Calculated properties

formula	system	functional	remark	EV-referenced ε(+5/+4) of bixbyite In2O3 [eV]
C in place of O close to the boundary between an amorphous Al2O3 film and the underlying bixbyite-structure In2O3(001)	6.2 Å past interface 1 into the bixbyite In2O3	DFT (r2SCAN)	one site in one model; a metastable level in HSE06; the defect moves or rebonds away from this site; a nearby site is lower; a lower state of another sort isn't counted; includes a wider rearrangement of the stack; an unsure charge correction; the same calculation in HSE06 missed its lab check	0.94